First-principles data

| Compound | Space group | Case | Theory | Remark | Result |
|---|---|---|---|---|---|
| SnTiPb2O6 | P4/mmm, #123 | - | DFT (PBE) | - | density ρ 8.459 g/cm³; ⟨dNN⟩ 2.156 Å; cell parameter a 4.060 Å; lattice parameter c 8.061 Å; mean distance between the lead site and the 12 closest atoms 2.864 Å |
| CuAl | R-3m, #166 | - | DFT (PBE) | - | density of states within about 0.2 eV of the Fermi energy 0.349 states/eV per atom; Fermi-surface average of vF 8.951 10⁵ m/s |
| ZrMoSi4 | P2 | -0.8% biaxial strain in the (010) plane | r2SCAN meta-GGA | - | cell parameter a 4.778 Å; unit cell dimension b 6.642 Å; lattice parameter c 8.313 Å; density ρ 5.657 g/cm³; ⟨dNN⟩ 2.562 Å; distance from zirconium to the closest atom in its first coordination shell 2.635 Å |
| PbIn4Si | R3m, #160 | - | DFT (PBEsol) | doubtful | cell parameter a 4.386 Å |